Simulation summary

Zr6PtPd(100) slab (I4/mmm, no. 139), 7.0 Å film; PBEsol; work function Φ: 3.91 eV
Ba2N(11-20) slab (R-3m, no. 166), 7.9 Å film; PBEsol; work function Φ: 2.00 eV
Ti5V3C2N2(010) slab (Cm, no. 8), 10.2 Å film; SOGGA (remark: doubtful); work function Φ: 3.57 eV
TaNiSi (P-62m), (10-10) surface, 21.2 Å film; HSE06; work function Φ: 3.76 eV
NaTlO2 (I41/amd), (001) surface, 9.4 Å film; GAM (remark: doubtful); work function Φ: 5.19 eV
Sc3TiIr4(110) slab (P4/mmm, no. 123), 4.4 Å film; HSE06; work function Φ: 3.93 eV
WSnS3Se (Imm2), (110) surface, 15.3 Å film; r2SCAN; work function Φ: 5.59 eV
AuZn2Ga(110) slab (P4/mmm, no. 123), 4.9 Å film; HSE06 (remark: doubtful); work function Φ: 4.37 eV
InSn5(010) slab (Cmmm, no. 65), 14.4 Å film; HSE06; work function Φ: 4.20 eV
Ru3PtGa4(10-10) slab (R-3m, no. 166), 6.1 Å film; PBEsol; work function Φ: 4.66 eV
CaAuBi2(100) slab (I4/mmm, no. 139), 7.0 Å film; HSE06; work function Φ: 3.85 eV
Ta3TiVC5(110) slab (I4mm, no. 107), 6.6 Å film; PBEsol; work function Φ: 3.65 eV
LuHCl (R-3m, no. 166), 2D sheet, 2 layers; r2SCAN+rVV10+SOC (remark: doubtful); work function Φ: 3.08 eV
Sc3Ru2Ga (P4/mmm), (101) surface, 12.2 Å film; r2SCAN; work function Φ: 3.74 eV
Zr4Al(110) slab (I4/m, no. 87), 19.8 Å film; HSE06; work function Φ: 3.34 eV
Zr3FeCu(100) slab (C2/m, no. 12), 3.9 Å film; r2SCAN+rVV10; work function Φ: 3.00 eV